DFT results

| crystal | space group | case | functional | remark | result |
|---|---|---|---|---|---|
| Nb2Se9 | P-1, No. 2 | hole trapped by its own lattice distortion | r²SCAN+rVV10 | - | polaron self-trapping energy 0.09 eV; height of the level above the top of the valence band 0.33 eV; distortion energy E_dist 0.24 eV |
| 3R-MoS2 | R3m | self-trapped hole | r²SCAN+rVV10 | no self-trapped carrier was found | polaron self-trapping energy 0.00 eV |
| Ca3SbBO3 | P63/mmc, No. 194 | small electron polaron | r²SCAN | no self-trapped carrier was found | polaron self-trapping energy 0.00 eV |
| RbH2PO2 | Pnma | self-trapped electron | r²SCAN | - | polaron self-trapping energy 1.22 eV; E_c − E_t 3.89 eV; distortion energy E_dist 2.67 eV; activation energy for hopping 0.73 eV |
| SrCaSe2 | P4/nmm, No. 129 | hole trapped by its own lattice distortion | r²SCAN+rVV10 | no self-trapped carrier was found | polaron self-trapping energy 0.00 eV |
| α-Al2O3 | R-3c, No. 167 | small electron polaron | r²SCAN | no self-trapped carrier was found | polaron self-trapping energy 0.00 eV |
| BiMgVO5 | P21/c, No. 14 | hole trapped by its own lattice distortion | r²SCAN | - | polaron self-trapping energy 0.47 eV; height of the level above the top of the valence band 1.23 eV; distortion energy E_dist 0.76 eV; activation energy for hopping 0.14 eV |
| SrSc2(SeO3)4 | P-1, No. 2 | hole trapped by its own lattice distortion | r²SCAN | - | polaron self-trapping energy 0.83 eV; height of the level above the top of the valence band 2.17 eV; distortion energy E_dist 1.34 eV; activation energy for hopping 0.37 eV |